Calculated properties

r2SCAN+rVV10 on rev-vdW-DF2 geometries predicts that an ordered monolayer of the phosphonic acid C18H39O3P (R-PO(OH)2 → RPO3H* + ½ H2, R = octadecyl) on bare TiN(100) (4.48 molecules per nm², 2 per cell) (remark: this kind of calculation missed its lab check; such changes were mostly too negative) has a work-function modification Δϕ due to the coating of 0.53 eV.
BEEF-vdW on rev-vdW-DF2 geometries predicts that an ordered monolayer of the sulfonic acid C10H5F17O3S (R-SO3H → RSO3* + ½ H2, R = 1H,1H,2H,2H-perfluorodecyl) on bare Au(111) (2.29 molecules per nm², 1 per cell) (remark: this kind of calculation missed its lab check; such changes were mostly too negative; without the herringbone reconstruction) has a work-function modification Δϕ due to the coating of -0.27 eV.
optB88-vdW on rev-vdW-DF2 geometries predicts that an ordered monolayer of the sulfonic acid C10H5F17O3S (R-SO3H → RSO3* + ½ H2, R = 1H,1H,2H,2H-perfluorodecyl) on pristine (111) facet of Ag (3.47 molecules/nm², 1 per cell) (remark: this kind of calculation missed its lab check; such changes were mostly too negative; noisy by about 0.05 eV) has a work-function modification Δϕ due to the coating of 0.99 eV.
r2SCAN+rVV10 on rev-vdW-DF2 geometries predicts that an ordered monolayer of the thiol C10H5F17S (R-SH → RS* + ½ H2, R = 1H,1H,2H,2H-perfluorodecyl) on pristine (111) facet of Ni (2.75 molecules/nm², 1 per cell) (remark: this kind of calculation missed its lab check; such changes were mostly too negative) has a work-function modification Δϕ due to the coating of 0.03 eV.
optB88-vdW on rev-vdW-DF2 geometries gives an ordered monolayer of the sulfonic acid C8H18O3S (R-SO3H → RSO3* + H*, R = octyl, H* on a surface anion) on bare rutile SnO2(110) (2.33 molecules per nm², 1 per cell) (remark: this kind of calculation missed its lab check; sensitive to the slab's thickness; such changes were mostly too negative) a ΔWF upon coating (vacuum-level offset, band bending not included) of -1.21 eV.